When tetragonal Hf1 Mo4 Ta5 in P4/mmm is calculated with DFT (PBEsol), the elastic constant C33 is 311.9 GPa, the elastic constant C44 is 57.23 GPa, the Poisson's ratio (Hill average) is 0.351, the longitudinal speed of sound in a polycrystal is 4.603 km/s, the transverse speed of sound in a polycrystal is 2.208 km/s and the elastic Debye temperature is 287.8 K.
When rhombohedral Ag3 Bi2 Fr1 K2 in R-3m is calculated with r2SCAN meta-GGA, the elastic constant C33 is 27.10 GPa, the elastic constant C44 is 14.85 GPa, the Poisson's ratio (Hill average) is 0.264, the longitudinal speed of sound in a polycrystal is 2.293 km/s, the transverse speed of sound in a polycrystal is 1.298 km/s and the elastic Debye temperature is 131.9 K.
We ran DFT (PBEsol) on tetragonal ordered ZrPdCuGa0.5Al0.5 in P-4m2 and found that its elastic constant C33 is 173.5 GPa, its elastic constant C44 is 49.94 GPa and its Poisson's ratio (Hill average) is 0.407.
When trigonal Cu2 Rh1 Sc3 in P-3m1 is calculated with DFT (PBEsol), the elastic constant C33 is 185.7 GPa, the elastic constant C44 is 38.50 GPa, the Poisson's ratio (Hill average) is 0.335, the longitudinal speed of sound in a polycrystal is 5.272 km/s, the transverse speed of sound in a polycrystal is 2.627 km/s and the elastic Debye temperature is 345.2 K.
We ran DFT (PBEsol) on hexagonal Co6 Si6 Zr1 in P6/mmm and found that its elastic constant C33 is 516.9 GPa, its elastic constant C44 is 127.2 GPa, its Poisson's ratio (Hill average) is 0.238, its longitudinal speed of sound in a polycrystal is 7.799 km/s, its transverse speed of sound in a polycrystal is 4.571 km/s and its elastic Debye temperature is 664.5 K.
We ran DFT (PBEsol) on Co3Zn2Ge2 in R-3m and found that its elastic constant C33 is 242.3 GPa, its elastic constant C44 is 59.49 GPa, its Poisson's ratio (Hill average) is 0.311, its longitudinal speed of sound in a polycrystal is 5.505 km/s, its transverse speed of sound in a polycrystal is 2.883 km/s and its elastic Debye temperature is 413.8 K.
We ran DFT (PBEsol) on Ir3Si2 in P-3m1 and found that its elastic constant C33 is 313.7 GPa, its elastic constant C44 is 146.4 GPa, its Poisson's ratio (Hill average) is 0.311, its longitudinal speed of sound in a polycrystal is 5.296 km/s, its transverse speed of sound in a polycrystal is 2.772 km/s and its elastic Debye temperature is 382.9 K.
When ZrPd5In4 in P4/mmm is calculated with DFT (PBEsol), the elastic constant C33 is 161.5 GPa, the elastic constant C44 is 44.92 GPa and the Poisson's ratio (Hill average) is 0.386.
When trigonal ordered Ba0.5Sr0.5ZnSn in P-3m1 is calculated with DFT (PBEsol), the elastic constant C33 is 44.45 GPa, the elastic constant C44 is 29.66 GPa, the Poisson's ratio (Hill average) is 0.210, the longitudinal speed of sound in a polycrystal is 3.746 km/s, the transverse speed of sound in a polycrystal is 2.270 km/s and the elastic Debye temperature is 243.9 K.
We ran SG4 on Mg3LaAl8 in P3m1 and found that its elastic constant C33 is 126.4 GPa, its elastic constant C44 is 34.64 GPa and its Poisson's ratio (Hill average) is 0.276.
We ran HSE06 hybrid DFT on tetragonal Al6 Cu3 Ni2 Pt1 in I4mm and found that its elastic constant C33 is 193.0 GPa, its elastic constant C44 is 101.8 GPa and its Poisson's ratio (Hill average) is 0.305.
We ran DFT (PBEsol) on rhombohedral C3 Si4 Sn1 in R3m and found that its elastic constant C33 is 346.1 GPa, its elastic constant C44 is 57.84 GPa, its Poisson's ratio (Hill average) is 0.272, its Vickers hardness (empirical estimate) is 11.63 GPa, its longitudinal speed of sound in a polycrystal is 7.791 km/s and its transverse speed of sound in a polycrystal is 4.359 km/s.
We ran DFT (PBEsol) on tetragonal Au8 Pd1 in I4/mmm and found that its elastic constant C33 is 197.2 GPa, its elastic constant C44 is 41.13 GPa, its Poisson's ratio (Hill average) is 0.427, its longitudinal speed of sound in a polycrystal is 3.405 km/s, its transverse speed of sound in a polycrystal is 1.212 km/s and its elastic Debye temperature is 160.3 K.
We ran DFT (PBEsol) on Ta2WC3 in I4/mmm and found that its elastic constant C33 is 807.4 GPa, its elastic constant C44 is 165.1 GPa, its Poisson's ratio (Hill average) is 0.245, its longitudinal speed of sound in a polycrystal is 6.576 km/s, its transverse speed of sound in a polycrystal is 3.822 km/s and its elastic Debye temperature is 573.0 K.
When rhombohedral As2 Ca1 O8 Sr2 in R-3m is calculated with DFT (PBEsol), the elastic constant C33 is 221.5 GPa, the elastic constant C44 is 28.53 GPa, the highest zone-centre vibration of the computed cell is 900.8 cm⁻¹, the Poisson's ratio (Hill average) is 0.314, the longitudinal speed of sound in a polycrystal is 5.633 km/s and the transverse speed of sound in a polycrystal is 2.932 km/s.
When tetragonal Ge2 Ni2 Zr1 in P4/nmm is calculated with DFT (PBEsol), the elastic constant C33 is 202.7 GPa, the elastic constant C44 is 66.09 GPa, the Poisson's ratio (Hill average) is 0.357, the longitudinal speed of sound in a polycrystal is 5.350 km/s, the transverse speed of sound in a polycrystal is 2.522 km/s and the elastic Debye temperature is 347.3 K.
We ran DFT (PBEsol) on Ta2Nb2Mn in I4/mmm and found that its elastic constant C33 is 321.6 GPa, its elastic constant C44 is 63.21 GPa, its Poisson's ratio (Hill average) is 0.348, its longitudinal speed of sound in a polycrystal is 4.964 km/s, its transverse speed of sound in a polycrystal is 2.397 km/s and its elastic Debye temperature is 318.1 K.
We ran DFT (PBEsol) on tetragonal Ba2 Bi2 S1 Y2 in I4/mmm and found that its elastic constant C33 is 82.84 GPa, its elastic constant C44 is 10.67 GPa, its Poisson's ratio (Hill average) is 0.285, its longitudinal speed of sound in a polycrystal is 3.390 km/s, its transverse speed of sound in a polycrystal is 1.858 km/s and its elastic Debye temperature is 191.1 K.
When tetragonal Mg3 Rh1 Sc4 in P4/mmm is calculated with DFT (PBEsol), the elastic constant C33 is 52.73 GPa, the elastic constant C44 is 52.78 GPa, the largest spin moment on one atom is 0.058 μB, the Poisson's ratio (Hill average) is 0.329, the longitudinal speed of sound in a polycrystal is 4.967 km/s and the transverse speed of sound in a polycrystal is 2.510 km/s.
When Sc3Ru2NiSn3 in P-62m is calculated with DFT (PBEsol), the elastic constant C33 is 159.0 GPa, the elastic constant C44 is 71.74 GPa, the Poisson's ratio (Hill average) is 0.318, the longitudinal speed of sound in a polycrystal is 5.104 km/s, the transverse speed of sound in a polycrystal is 2.639 km/s and the elastic Debye temperature is 337.3 K.
We ran DFT (PBEsol) on hexagonal Al3 Mg2 Rh1 in P6_3/mmc and found that its elastic constant C33 is 190.0 GPa, its elastic constant C44 is 53.43 GPa, its Poisson's ratio (Hill average) is 0.277, its longitudinal speed of sound in a polycrystal is 6.499 km/s, its transverse speed of sound in a polycrystal is 3.610 km/s and its elastic Debye temperature is 468.9 K.
We ran DFT (PBEsol) on tetragonal C5 Ta4 W1 in I4/mmm and found that its elastic constant C33 is 770.7 GPa, its elastic constant C44 is 169.5 GPa, its Poisson's ratio (Hill average) is 0.247, its longitudinal speed of sound in a polycrystal is 6.561 km/s, its transverse speed of sound in a polycrystal is 3.804 km/s and its elastic Debye temperature is 568.7 K.
We ran DFT (PBEsol) on Rb2KCu3P2 in R-3m and found that its elastic constant C33 is 54.03 GPa, its elastic constant C44 is 11.69 GPa, its highest zone-centre vibration of the computed cell is 369.0 cm⁻¹, its Poisson's ratio (Hill average) is 0.345, its longitudinal speed of sound in a polycrystal is 3.188 km/s and its transverse speed of sound in a polycrystal is 1.552 km/s.
When tetragonal B1 Mg1 Mn1 Y2 in P4/mmm is calculated with HSE06 hybrid DFT, the elastic constant C33 is 140.7 GPa, the elastic constant C44 is 47.85 GPa, the largest spin moment on one atom is 3.756 μB, the Poisson's ratio (Hill average) is 0.175, the longitudinal speed of sound in a polycrystal is 5.754 km/s and the transverse speed of sound in a polycrystal is 3.612 km/s.
When hexagonal Ag3 Hf3 Pt2 in P-62m is calculated with r2SCAN meta-GGA, the elastic constant C33 is 187.6 GPa, the elastic constant C44 is 57.03 GPa, the Poisson's ratio (Hill average) is 0.337, the longitudinal speed of sound in a polycrystal is 3.891 km/s, the transverse speed of sound in a polycrystal is 1.928 km/s and the elastic Debye temperature is 241.9 K.
When tetragonal Hf1 Mg3 Sc4 in P4/mmm is calculated with DFT (PBEsol), the elastic constant C33 is 70.48 GPa, the elastic constant C44 is 55.25 GPa, the Poisson's ratio (Hill average) is 0.259, the longitudinal speed of sound in a polycrystal is 5.007 km/s, the transverse speed of sound in a polycrystal is 2.857 km/s and the elastic Debye temperature is 333.9 K.
We ran DFT (PBEsol) on tetragonal Au1 Br7 Cs2 in I4/mmm and found that its elastic constant C33 is 34.84 GPa, its elastic constant C44 is 2.35 GPa and its Poisson's ratio (Hill average) is 0.323.
When Zr4CoPd in P4/mcc is calculated with DFT (PBEsol), the elastic constant C33 is 187.6 GPa, the elastic constant C44 is 23.93 GPa, the Poisson's ratio (Hill average) is 0.413, the longitudinal speed of sound in a polycrystal is 4.563 km/s, the transverse speed of sound in a polycrystal is 1.756 km/s and the elastic Debye temperature is 223.9 K.
We ran DFT (PBEsol) on rhombohedral Mo5 Ti2 in R-3m and found that its elastic constant C33 is 322.1 GPa, its elastic constant C44 is 101.2 GPa, its Poisson's ratio (Hill average) is 0.342, its longitudinal speed of sound in a polycrystal is 6.114 km/s, its transverse speed of sound in a polycrystal is 2.997 km/s and its elastic Debye temperature is 404.0 K.
When TiCu3 in P63/mmc is calculated with DFT (PBEsol), the elastic constant C33 is 287.0 GPa, the elastic constant C44 is 57.79 GPa, the Poisson's ratio (Hill average) is 0.381, the longitudinal speed of sound in a polycrystal is 5.174 km/s, the transverse speed of sound in a polycrystal is 2.267 km/s and the elastic Debye temperature is 327.6 K.
We ran DFT (PBEsol) on Mg2AgGaS4 in I-42m and found that its elastic constant C33 is 75.15 GPa, its elastic constant C44 is 26.65 GPa, its Poisson's ratio (Hill average) is 0.362, its longitudinal speed of sound in a polycrystal is 5.159 km/s, its transverse speed of sound in a polycrystal is 2.401 km/s and its elastic Debye temperature is 288.6 K.
When Sc3CuAl2 in P4/mmm is calculated with DFT (PBEsol), the elastic constant C33 is 103.7 GPa, the elastic constant C44 is 79.08 GPa, the Poisson's ratio (Hill average) is 0.272, the longitudinal speed of sound in a polycrystal is 6.188 km/s, the transverse speed of sound in a polycrystal is 3.463 km/s and the elastic Debye temperature is 436.7 K.